DFT results

Crystal  Symmetry  System  Theory  Remark  Result
baddeleyite-type hafnium oxide  -  tin incorporated on the hafnium sublattice, charge -1, spin 1/2, about C1 symmetry, nucleus: Hf with 7 O at 2.06 to 2.23 Å, 4.0 Å from the atom with the most spin, mean of 2 alike  r²SCAN on HSE06 geometries  this charge is never the stable one  ∫(ρ↑ − ρ↓) dV over the atom's Voronoi cell 0.011 electrons
diamond cubic Si  Fd-3m  Pd on Si's site, charge +1, spin 1/2, about C3v symmetry, nucleus: Si with 4 Si at 2.35 to 2.36 Å, 5.85 Å from the atom with the most spin, mean of 3 alike  HSE06  -  ∫(ρ↑ − ρ↓) dV over the atom's Voronoi cell 0.012 electrons; s contribution to the site's PAW-sphere spin magnetisation 0.001 electrons; site-projected net spin of p character (PAW sphere) 0.005 electrons
Si2N2O  Cmc21  Sn on Si's site, charge -1, spin 1/2, about C1 symmetry, nucleus: Si with 1 O at 1.64 Å and 3 N at 1.66 to 1.72 Å, 3.09 Å from the atom with the most spin  PBEsol on HSE06 geometries  this charge is never the stable one  ∫(ρ↑ − ρ↓) dV over the atom's Voronoi cell 0.007 electrons
α-quartz silica  P3₂21, #154  pair made of arsenic incorporated on the silicon sublattice and carbon incorporated on the oxygen sublattice, charge 0, spin 1/2, about C1 symmetry, nucleus: Si with 3 O at 1.60 to 1.63 Å and 1 C at 1.85 Å, 1.85 Å from the atom with the most spin  DD-PBE0 on HSE06 geometries  -  ∫(ρ↑ − ρ↓) dV over the atom's Voronoi cell 0.023 electrons
zinc-blende Si₀.₅Ge₀.₅  F-43m, #216  pair made of phosphorus incorporated on the germanium sublattice and a silicon-site vacancy, an ordered alloy, charge 0, spin 1/2, about Cs symmetry, nucleus: Si with 4 Ge at 2.40 Å, 6.08 Å from the atom with the most spin  DD-PBE0 on HSE06 geometries  -  ∫(ρ↑ − ρ↓) dV over the atom's Voronoi cell 0.017 electrons
3C-silicon carbide  -  pair made of a carbon-site vacancy and a silicon-site vacancy, 3C polytype, charge -1, spin 1/2, about Cs symmetry, nucleus: Si with 4 C at 1.83 to 1.91 Å, 1.83 Å from the atom with the most spin  PBEsol on HSE06 geometries  -  ∫(ρ↑ − ρ↓) dV over the atom's Voronoi cell 0.009 electrons
zinc-blende gallium phosphide  F-43m, #216  pair made of a gallium-site vacancy and a phosphorus-site vacancy, charge -3, spin 1/2, about Cs symmetry, nucleus: Ga with 4 P at 2.35 to 2.37 Å, 3.95 Å from the atom with the most spin, mean of 2 alike  DD-PBE0 on HSE06 geometries  -  ∫(ρ↑ − ρ↓) dV over the atom's Voronoi cell 0.025 electrons
β-silicon nitride  -  tantalum interstitial, charge 0, spin 1/2, about S6 symmetry, nucleus: Si with 4 N at 1.73 to 1.75 Å, 3.48 Å from the atom with the most spin, mean of 6 alike  DD-PBE0 on HSE06 geometries  -  ∫(ρ↑ − ρ↓) dV over the atom's Voronoi cell 0.003 electrons
monoclinic ZrO2  P21/c  N on O's site next to a vacancy of O, charge 0, spin 1/2, on the O site with 4 Zr at a mean 2.21 Å and the O site with 3 Zr at a mean 2.09 Å, about C1 symmetry, nucleus: Zr with 6 O at 2.08 to 2.28 Å and 1 N at 2.21 Å, 6.23 Å from the atom with the most spin  HSE06  -  ∫(ρ↑ − ρ↓) dV over the atom's Voronoi cell 0.008 electrons; s contribution to the site's PAW-sphere spin magnetisation 0.002 electrons; d-orbital spin population in the atom's PAW sphere 0.005 electrons
rutile titanium dioxide  -  pair made of aluminum incorporated on the titanium sublattice and an oxygen-site vacancy, charge 0, spin 1/2, about C1 symmetry, nucleus: Ti with 6 O at 1.86 to 2.04 Å, 2.8 Å from the atom with the most spin  PBEsol on HSE06 geometries  -  ∫(ρ↑ − ρ↓) dV over the atom's Voronoi cell 0.175 electrons
ordered Hf₀.₅Zr₀.₅O₂  Pc, #7  pair made of fluorine incorporated on the oxygen sublattice and an oxygen-site vacancy, polar orthorhombic phase, Hf and Zr in alternate (001) planes, charge 0, spin 1/2, on the O site with 2 Hf and 1 Zr at a mean 2.11 Å and the O site with 2 Hf and 2 Zr at a mean 2.19 Å, about C1 symmetry, nucleus: Zr with 6 O at 2.07 to 2.25 Å, with the most spin  PBEsol on HSE06 geometries  -  ∫(ρ↑ − ρ↓) dV over the atom's Voronoi cell 0.200 electrons
bixbyite indium oxide  Ia-3, #206  pair made of fluorine incorporated on the oxygen sublattice and magnesium incorporated on the indium sublattice, charge +1, spin 1/2, on the In site with 6 O at a mean 2.18 Å, about C1 symmetry, nucleus: F with 1 Mg at 2.14 Å and 3 In at 2.23 to 2.42 Å, part of the defect, 3.02 Å from the atom with the most spin  HSE06  -  ∫(ρ↑ − ρ↓) dV over the atom's Voronoi cell 0.001 electrons; site-projected net spin of p character (PAW sphere) 0.001 electrons
zinc-blende indium phosphide  F-43m, #216  indium-site vacancy, charge -2, spin 1/2, about C3v symmetry, nucleus: In with 4 P at 2.51 to 2.59 Å, 4.9 Å from the atom with the most spin, mean of 6 alike  DD-PBE0 on HSE06 geometries  -  ∫(ρ↑ − ρ↓) dV over the atom's Voronoi cell 0.000 electrons